First-principles data

With DFT (PBEsol), we obtain for BaCuO2 [Cmmm] (remark: without LO-TO splitting) a highest-frequency Γ mode without LO–TO splitting of 521 cm⁻¹.

Calculations on AlNb2Mo [P4/mmm] with PET-OMat-S (machine-learned potential) (remark: without LO-TO splitting) yield a highest-frequency Γ mode without LO–TO splitting of 290 cm⁻¹.

Calculations on NbPdAg [I4mm] with MACE-MPA-0 (machine-learned potential) (remark: without LO-TO splitting) yield a highest-frequency Γ mode without LO–TO splitting of 193 cm⁻¹.

Calculations on Ta2MnNi [P4/mmm] with PET-OMat-S (machine-learned potential) (remark: without LO-TO splitting) yield a highest-frequency Γ mode without LO–TO splitting of 238 cm⁻¹.

With rVV10, we obtain for C10H8Br2Cl2N2Pd [P-1] (pressure: 1 GPa) (remark: without LO-TO splitting) a highest-frequency Γ mode without LO–TO splitting of 3158 cm⁻¹.

With DFT (PBEsol), we obtain for Zn3Hg3Se5Te [P3m1] (remark: without LO-TO splitting) a highest-frequency Γ mode without LO–TO splitting of 223 cm⁻¹.

Calculations on TiNi2Ga [P4/mmm] with r2SCAN meta-GGA (remark: without LO-TO splitting) yield a highest-frequency Γ mode without LO–TO splitting of 306 cm⁻¹.

Calculations on BeSn2ZnTe4 [C2/m] with MACE-MPA-0 (machine-learned potential) (remark: without LO-TO splitting) yield a highest-frequency Γ mode without LO–TO splitting of 215 cm⁻¹.

With PET-OMat-S (machine-learned potential), we obtain for V5ZnC2 [Immm] (remark: without LO-TO splitting) a highest-frequency Γ mode without LO–TO splitting of 627 cm⁻¹.

Calculations on K2PbF2I4 [I4/mmm] with SevenNet-l3i5 (machine-learned potential) (remark: without LO-TO splitting) yield a highest-frequency Γ mode without LO–TO splitting of 378 cm⁻¹.

With PET-OMat-S (machine-learned potential), we obtain for GaAlNSb [Pmc2_1] (remark: without LO-TO splitting) a highest-frequency Γ mode without LO–TO splitting of 695 cm⁻¹.

Calculations on ZnMoO3 [R3c] with DFT (PBEsol) (remark: without LO-TO splitting) yield a highest-frequency Γ mode without LO–TO splitting of 642 cm⁻¹.

Calculations on ZrOsCoGa [F-43m] with DFT (PBEsol) (remark: without LO-TO splitting) yield a highest-frequency Γ mode without LO–TO splitting of 228 cm⁻¹.

Calculations on Rh2Sn3Pb [Fmm2] with HSE06 hybrid DFT (remark: without LO-TO splitting) yield a highest-frequency Γ mode without LO–TO splitting of 222 cm⁻¹.

Calculations on Ir2PtNi [Pmm2] with DFT (PBEsol) (remark: without LO-TO splitting) yield a highest-frequency Γ mode without LO–TO splitting of 226 cm⁻¹.

Calculations on Lu2Pt2In [P4/mbm] with HSE06 hybrid DFT (remark: without LO-TO splitting) yield a highest-frequency Γ mode without LO–TO splitting of 146 cm⁻¹.

With DFT (PBEsol), we obtain for RuPd3 [Pm-3m] (remark: without LO-TO splitting) a highest-frequency Γ mode without LO–TO splitting of 227 cm⁻¹.

Calculations on Cd2Mg6S5Te3 [P3m1] with PET-MAD-S 1.6 (machine-learned potential) (remark: without LO-TO splitting) yield a highest-frequency Γ mode without LO–TO splitting of 384 cm⁻¹.

Calculations on MnGaAl3 [Imma] with PET-OMat-S (machine-learned potential) (remark: without LO-TO splitting) yield a highest-frequency Γ mode without LO–TO splitting of 523 cm⁻¹.

With r2SCAN meta-GGA, we obtain for KHgN3O6 [R3] (remark: without LO-TO splitting) a highest-frequency Γ mode without LO–TO splitting of 1389 cm⁻¹.

Calculations on CS14 [R-3m] (at 1.5 GPa) with HSE06+D3(BJ) (remark: without LO-TO splitting) yield a highest-frequency Γ mode without LO–TO splitting of 1562 cm⁻¹.

With PET-OMat-S (machine-learned potential), we obtain for PdBiSn [R3m] (remark: without LO-TO splitting) a highest-frequency Γ mode without LO–TO splitting of 133 cm⁻¹.

Calculations on Hf4Ru8SnGe3 [Pm-3m] with PET-OMat-S (machine-learned potential) (remark: without LO-TO splitting) yield a highest-frequency Γ mode without LO–TO splitting of 239 cm⁻¹.

Calculations on Ti2CoPd [P4/mmm] with MACE-MPA-0 (machine-learned potential) (remark: without LO-TO splitting) yield a highest-frequency Γ mode without LO–TO splitting of 254 cm⁻¹.

Calculations on Sr2ScIn3O8 [R-3m] with MACE-MPA-0 (machine-learned potential) (remark: without LO-TO splitting) yield a highest-frequency Γ mode without LO–TO splitting of 561 cm⁻¹.

Calculations on Ca2MnBr6 [R-3] with BEEF-vdW (remark: without LO-TO splitting) yield a highest-frequency Γ mode without LO–TO splitting of 205 cm⁻¹.

Calculations on Ti2IrAl5 [C2/m] with HSE06 hybrid DFT (remark: without LO-TO splitting) yield a highest-frequency Γ mode without LO–TO splitting of 413 cm⁻¹.

With EAM (force field), we obtain for Fe6CoPtNi4 [Amm2] (remark: without LO-TO splitting) a highest-frequency Γ mode without LO–TO splitting of 295 cm⁻¹.

Calculations on ZrTi3Se8 [R-3m] with HSE06+D3(BJ) (remark: without LO-TO splitting) yield a highest-frequency Γ mode without LO–TO splitting of 326 cm⁻¹.

Calculations on C6H2F4 [P2_1/c] (pressure: 6 GPa) with HSE06+D3(BJ) (remark: without LO-TO splitting) yield a highest-frequency Γ mode without LO–TO splitting of 3337 cm⁻¹.

Calculations on Mo3Rh4Ni [Cmm2] with PET-OMat-S (machine-learned potential) (remark: without LO-TO splitting) yield a highest-frequency Γ mode without LO–TO splitting of 212 cm⁻¹.

With MACE-MPA-0 (machine-learned potential), we obtain for Ba2CaRuO6 [I4/m] (remark: not the ground state; without LO-TO splitting) a highest-frequency Γ mode without LO–TO splitting of 702 cm⁻¹.